With GGA-PBEsol, we obtain for the Zn–vacancy pair moving on the Rh sublattice in Rh (path: the lowest for long-range travel) (remark: a rival form or path lies close; this method missed its lab check) a migration volume ΔVm = ∂Em/∂P of 1.9 Å^3, a rate of change of the diffusion barrier with equibiaxial tensile strain in the (111) plane, lowest value over orientations of -68 meV/%, a dE_m/dε for in-plane biaxial strain, (111) plane (ε > 0 in tension, max. over orientations) of -41 meV/%, a minimum strain derivative of the migration barrier over orientations, uniaxial stress along [100] (tensile strain positive) of -114 meV/% and a max. dE_m/dε over orientations (uniaxial stress ∥ [100], tensile ε > 0) of 36 meV/%.